1. B4CaGa3O12 (R32, No. 155): r2SCAN 4s-projected electron count per Ga site in the occupied bands 0.5, band center ε_4s − EF of occupied Ga states -6.70 eV, 4p-projected electron count per Ga site in the occupied bands 0.8, band center ε_4p − EF of occupied Ga states -4.50 eV, 2p-projected electron count per B site in the occupied bands 1.0, band center ε_2p − EF of occupied B states -4.40 eV
2. Au3In5Sr2 (Cmc2_1, No. 36): r2SCAN 5d-projected electron count per Au site in the occupied bands 9.6, band center ε_5d − EF of occupied Au states -4.88 eV, 5s-projected electron count per In site in the occupied bands 1.4, band center ε_5s − EF of occupied In states -5.37 eV, 5p-projected electron count per In site in the occupied bands 2.3, band center ε_5p − EF of occupied In states -2.79 eV
3. Cs4S4Si (P4_2/nmc, No. 137): r2SCAN+rVV10 5p-projected electron count per Cs site in the occupied bands 6.0, normalized first moment of the occupied Cs 5p projected density of states about the VBM -8.08 eV, 3p-projected electron count per Si site in the occupied bands 2.2, 3p-projected electron count per S site in the occupied bands 5.1, normalized first moment of the occupied S 3p projected density of states about the VBM -1.30 eV
4. Co5RhS8 (F-43m, No. 216): r2SCAN 3d-projected electron count per Co site in the occupied bands 7.6, normalized first moment of the occupied Co 3d projected density of states about the VBM -2.14 eV, 4d-projected electron count per Rh site in the occupied bands 8.0, normalized first moment of the occupied Rh 4d projected density of states about the VBM -2.87 eV, 3p-projected electron count per S site in the occupied bands 4.5, normalized first moment of the occupied S 3p projected density of states about the VBM -4.41 eV
5. CaFeGe2Rh (I-4m2, No. 119): r2SCAN 3d-projected electron count per Fe site in the occupied bands 6.7, band center ε_3d − EF of occupied Fe states -2.83 eV, 4d-projected electron count per Rh site in the occupied bands 8.5, band center ε_4d − EF of occupied Rh states -2.92 eV, 4s-projected electron count per Ge site in the occupied bands 1.5, band center ε_4s − EF of occupied Ge states -9.22 eV
6. GaO4Ta (Pbcn, No. 60): r2SCAN 4s-projected electron count per Ga site in the occupied bands 0.5, normalized first moment of the occupied Ga 4s projected density of states about the VBM -5.97 eV, 4p-projected electron count per Ga site in the occupied bands 0.7, normalized first moment of the occupied Ga 4p projected density of states about the VBM -4.04 eV, 5d-projected electron count per Ta site in the occupied bands 2.2, normalized first moment of the occupied Ta 5d projected density of states about the VBM -3.67 eV
7. Ba2O8Si2Ti (P4bm, No. 100): r2SCAN 5p-projected electron count per Ba site in the occupied bands 5.9, normalized first moment of the occupied Ba 5p projected density of states about the VBM -10.01 eV, 3d-projected electron count per Ti site in the occupied bands 2.0, normalized first moment of the occupied Ti 3d projected density of states about the VBM -2.37 eV, 3p-projected electron count per Si site in the occupied bands 0.9, normalized first moment of the occupied Si 3p projected density of states about the VBM -3.71 eV
8. CrNi12Ti3 (P4/mmm, No. 123): r2SCAN 3d-projected electron count per Ti site in the occupied bands 3.0, band center ε_3d − EF of occupied Ti states -2.95 eV, 3d-projected electron count per Cr site in the occupied bands 5.1, band center ε_3d − EF of occupied Cr states -2.31 eV, 3d-projected electron count per Ni site in the occupied bands 8.8, band center ε_3d − EF of occupied Ni states -2.24 eV
9. C15H11CuN11 (P-1, No. 2): r2SCAN+rVV10 1s-projected electron count per H site in the occupied bands 0.7, normalized first moment of the occupied H 1s projected density of states about the VBM -6.35 eV
10. HoNaO7P2 (P2_1/c, No. 14): r2SCAN 5d-projected electron count per Ho site in the occupied bands 1.1, normalized first moment of the occupied Ho 5d projected density of states about the VBM -3.27 eV, 3p-projected electron count per P site in the occupied bands 1.1, normalized first moment of the occupied P 3p projected density of states about the VBM -4.83 eV, 2p-projected electron count per O site in the occupied bands 5.0, normalized first moment of the occupied O 2p projected density of states about the VBM -2.42 eV
11. Mg3Ni4Sn2 (P-3m1, No. 164): r2SCAN 3d-projected electron count per Ni site in the occupied bands 9.1, band center ε_3d − EF of occupied Ni states -1.71 eV, 5s-projected electron count per Sn site in the occupied bands 1.5, band center ε_5s − EF of occupied Sn states -8.37 eV, 5p-projected electron count per Sn site in the occupied bands 3.6, band center ε_5p − EF of occupied Sn states -3.88 eV
12. CsF4Ga (P4/mmm, No. 123): r2SCAN 2p-projected electron count per F site in the occupied bands 5.7, normalized first moment of the occupied F 2p projected density of states about the VBM -1.37 eV
13. ScRh2Ga (Fm-3m): r2SCAN 4p-projected electron count per Ga site in the occupied bands 2.3, band center ε_4p − EF of occupied Ga states -3.77 eV
14. AcCaZn2 (Fm-3m, No. 225): r2SCAN 6d-projected electron count per Ac site in the occupied bands 3.4, band center ε_6d − EF of occupied Ac states -1.70 eV, 5f-projected electron count per Ac site in the occupied bands 0.5, band center ε_5f − EF of occupied Ac states -1.35 eV, 3d-projected electron count per Zn site in the occupied bands 10, band center ε_3d − EF of occupied Zn states -7.19 eV
15. Pd8Bi4S (Pmm2): r2SCAN 3p-projected electron count per S site in the occupied bands 4.4, band center ε_3p − EF of occupied S states -4.96 eV
16. AgLa2Si2 (P4/mbm, No. 127): r2SCAN 3p-projected electron count per Si site in the occupied bands 3.0, band center ε_3p − EF of occupied Si states -2.18 eV
17. Rb3AcU2O9 (P-3m1): r2SCAN 4p-projected electron count per Rb site in the occupied bands 5.9, normalized first moment of the occupied Rb 4p projected density of states about the VBM -9.36 eV, 6d-projected electron count per Ac site in the occupied bands 1.1, normalized first moment of the occupied Ac 6d projected density of states about the VBM -2.40 eV, 5f-projected electron count per Ac site in the occupied bands 0.5, normalized first moment of the occupied Ac 5f projected density of states about the VBM -1.97 eV
18. Ca2Ge2Ni3 (C2/m, No. 12): r2SCAN 3d-projected electron count per Ni site in the occupied bands 9.0, band center ε_3d − EF of occupied Ni states -1.77 eV, 4s-projected electron count per Ge site in the occupied bands 1.6, band center ε_4s − EF of occupied Ge states -9.08 eV, 4p-projected electron count per Ge site in the occupied bands 3.5, band center ε_4p − EF of occupied Ge states -3.23 eV
19. 6R-CaSi2 (R-3m, No. 166): r2SCAN 3p-projected electron count per Si site in the occupied bands 3.2, band center ε_3p − EF of occupied Si states -3.64 eV
20. Ir2LaSc2 (I4/mmm, No. 139): r2SCAN 5d-projected electron count per La site in the occupied bands 2.0, band center ε_5d − EF of occupied La states -2.66 eV, 4f-projected electron count per La site in the occupied bands 0.2, band center ε_4f − EF of occupied La states -2.13 eV, 3d-projected electron count per Sc site in the occupied bands 1.8, band center ε_3d − EF of occupied Sc states -2.11 eV
21. CsI6Rb2Sb (R3, No. 146): r2SCAN+rVV10 5p-projected electron count per Sb site in the occupied bands 2.4, 5p-projected electron count per I site in the occupied bands 5.5, normalized first moment of the occupied I 5p projected density of states about the VBM -1.10 eV
22. AcBiO6Sr2 (P2_1/c, No. 14): r2SCAN 5f-projected electron count per Ac site in the occupied bands 0.5, normalized first moment of the occupied Ac 5f projected density of states about the VBM -1.41 eV, 2p-projected electron count per O site in the occupied bands 5.0, normalized first moment of the occupied O 2p projected density of states about the VBM -1.44 eV
23. BiFO4W (C2/m, No. 12): r2SCAN 6s-projected electron count per Bi site in the occupied bands 1.8, normalized first moment of the occupied Bi 6s projected density of states about the VBM -7.18 eV, 6p-projected electron count per Bi site in the occupied bands 1.0, normalized first moment of the occupied Bi 6p projected density of states about the VBM -4.01 eV, 5d-projected electron count per W site in the occupied bands 3.2, normalized first moment of the occupied W 5d projected density of states about the VBM -3.69 eV
24. CmSb3S6 (P2_1/m, No. 11): r2SCAN+rVV10 Cm 6d PDOS per atom integrated over occupied states 1.9, Cm 5f PDOS per atom integrated over occupied states 7.1, occupied Cm 5f band center relative to the VBM -2.68 eV, 5s-projected electron count per Sb site in the occupied bands 1.9, normalized first moment of the occupied Sb 5s projected density of states about the VBM -8.36 eV, 5p-projected electron count per Sb site in the occupied bands 2.4
25. Pt8InGa2 (C2/m): r2SCAN 5d-projected electron count per Pt site in the occupied bands 9.0, band center ε_5d − EF of occupied Pt states -3.26 eV, 5s-projected electron count per In site in the occupied bands 1.1, band center ε_5s − EF of occupied In states -6.89 eV, 5p-projected electron count per In site in the occupied bands 2.2, band center ε_5p − EF of occupied In states -4.41 eV
26. Ca2Cu3Rh (R-3m, No. 166): r2SCAN 4d-projected electron count per Rh site in the occupied bands 8.9, band center ε_4d − EF of occupied Rh states -2.10 eV, 3d-projected electron count per Cu site in the occupied bands 9.8, band center ε_3d − EF of occupied Cu states -3.10 eV
27. Au4Ga3Y2Zn (P-4m2, No. 115): r2SCAN 4s-projected electron count per Ga site in the occupied bands 1.3, band center ε_4s − EF of occupied Ga states -6.94 eV, 4p-projected electron count per Ga site in the occupied bands 2.7, band center ε_4p − EF of occupied Ga states -3.27 eV
28. Hf2N4YZr (Imma, No. 74): r2SCAN 2p-projected electron count per N site in the occupied bands 4.1, band center ε_2p − EF of occupied N states -5.19 eV
29. CoW (P6_3/mmc, No. 194): r2SCAN 5d-projected electron count per W site in the occupied bands 5.0, band center ε_5d − EF of occupied W states -3.12 eV, 3d-projected electron count per Co site in the occupied bands 7.8, band center ε_3d − EF of occupied Co states -2.45 eV
30. La3YSc4O12 (Pm): r2SCAN 3d-projected electron count per Sc site in the occupied bands 1.2, normalized first moment of the occupied Sc 3d projected density of states about the VBM -2.11 eV, 2p-projected electron count per O site in the occupied bands 4.9, normalized first moment of the occupied O 2p projected density of states about the VBM -1.53 eV
31. Au7Rb3 (Cmmm, No. 65): r2SCAN 4p-projected electron count per Rb site in the occupied bands 6.0, band center ε_4p − EF of occupied Rb states -12.40 eV, 5d-projected electron count per Au site in the occupied bands 9.8, band center ε_5d − EF of occupied Au states -4.19 eV
32. Nb3CSb (Cmcm): r2SCAN 4d-projected electron count per Nb site in the occupied bands 4.2, band center ε_4d − EF of occupied Nb states -2.89 eV, 2p-projected electron count per C site in the occupied bands 3.2, band center ε_2p − EF of occupied C states -4.49 eV, 5s-projected electron count per Sb site in the occupied bands 1.4, band center ε_5s − EF of occupied Sb states -10.80 eV